First-principles data

A 2D sheet of AuInS2 (cell parameters taken from AuInSe2) was studied in HSE, where its theoretical band gap Eg equals 0.0 eV.
Within HSE06@PBE, Ba2F2ClI in P4mm (+1% uniaxial strain along [110]) is found to have a theoretical band gap Eg of 5.5 eV.
Within HSE, ZnCd2S2Se in P3m1 is found to have a theoretical band gap Eg of 2.1 eV.
Within LDA, Hf3ZrO8 in P-42m (-3.6% biaxial strain in the (001) plane) is found to have a theoretical band gap Eg of 4.3 eV.
ordered Sr0.5Ca0.5O in R-3m (at 4 gigapascals) was studied in HSE06@PBE, where its theoretical band gap Eg equals 5.2 eV.
Within r²SCAN, dicalcium silicide (Ca2Si) in P63/mmc is found to have a theoretical band gap Eg of 0.0 eV. In experiments on Ca2Si (Pnma), the band gap is 0.9 eV (298 K, from conductivity slope or optical absorption edge, not stated which).
Within LDA, Ba3ZrHf2O9 in P4/mmm (+3% uniaxial strain along [001]) is found to have a theoretical band gap Eg of 3.2 eV.
Within LDA, Ni5Ge2Si3 in C2/m is found to have a theoretical band gap Eg of 0.0 eV.
AgHgPS3 in Cc was studied in HSE06@PBE, where its theoretical band gap Eg equals 1.9 eV.
stannite Cu2HgGeS4 in I-42m (+1.5% equibiaxial strain in (001)) was studied in HSE03, where its theoretical band gap Eg equals 0.8 eV. In the lab, unstrained Cu2HgGeS4 (high-temperature orthorhombic, Pmn21) shows a band gap of 1.6 eV.
Sc2AlGaO6 in Cm (at 12 gigapascals) was studied in GGA-PBEsol, where its theoretical band gap Eg equals 3.2 eV.
Within HSE06@PBE, SnGe3Si2N8 in Pm is found to have a theoretical band gap Eg of 3.7 eV.
Within LDA, Ga3AlN2As2 in Cmm2 (on the lattice of Ga3AlN2P2) is found to have a theoretical band gap Eg of 0.0 eV.
Within GGA-PBEsol, InGa2P3 in P3m1 is found to have a theoretical band gap Eg of 0.9 eV.
Mo2SSeTe2 in P3m1 (+1.5% equibiaxial strain in (0001)) was studied in PBE+D2 (remark: doubtful: the gap is so narrow that the bands may be crossed or inverted), where its theoretical band gap Eg equals 0.1 eV.
cubic barium tin oxide in Pm-3m (uniaxial strain ∥ [001]: +1%, transverse dimensions constant) was studied in HSE06@PBE, where its theoretical band gap Eg equals 2.4 eV. In the lab, unstrained BaSnO3 (perovskite, Pm-3m) shows a band gap of 3.0 eV (approximate).
Pb2ZrSnO6 in Pmm2 (-1% equibiaxial strain in (001)) was studied in TASK, where its theoretical band gap Eg equals 3.6 eV.
Ga4TeSeS2 in P3m1 (-1.2% equibiaxial strain in (0001)) was studied in PBEsol0, where its theoretical band gap Eg equals 1.6 eV.
Within GGA-PBEsol, PtAg in P-6m2 is found to have a theoretical band gap Eg of 0.0 eV.
Cd2MgWO6 in I4/m was studied in PBEsol0, where its theoretical band gap Eg equals 3.8 eV.
Within GGA-PBEsol, Ru3Co2Ni in Cmmm is found to have a theoretical band gap Eg of 0.0 eV.
NaAgH2O2 in P21212 was studied in PBE0@PBE, where its theoretical band gap Eg equals 3.3 eV.
PtPdGeSi in Pmc21 (+0.8% uniaxial deformation along [001]) was studied in GGA-PBEsol, where its theoretical band gap Eg equals 0.0 eV.
LuAl3O6 in R3 (+1.6% uniaxial strain along [1-100]) was studied in HSEsol, where its theoretical band gap Eg equals 6.5 eV.
PbCdI4 in R-3m was studied in HSE, where its theoretical band gap Eg equals 2.7 eV.
CaH2O2 in P-3m1 (-1.5% biaxial strain in the (0001) plane) was studied in GW (G0W0@LDA), where its theoretical band gap Eg equals 7.1 eV.
Within GGA-PBEsol, YAuAs2 in P4/nmm is found to have a theoretical band gap Eg of 0.0 eV.
Within LDA, Cr3NiBi4 in P-3m1 (cell parameters taken from Cr3NiSb4) is found to have a theoretical band gap Eg of 0.0 eV.
Na3BrI2 in P-3m1 (+2% equibiaxial strain in (0001)) was studied in GW (G0W0@PBE), where its theoretical band gap Eg equals 5.3 eV.
Within GGA-PBEsol, SrAl2HfO6 in R32 is found to have a theoretical band gap Eg of 3.6 eV.
Within PBE+D3(BJ), ScAgBr4 in P2/m (-0.8% uniaxial deformation along [001]) is found to have a theoretical band gap Eg of 1.3 eV.
Within r²SCAN, Ti2PdNiSi4 in Pm (+1.2% uniaxial deformation along [001]) is found to have a theoretical band gap Eg of 0.0 eV.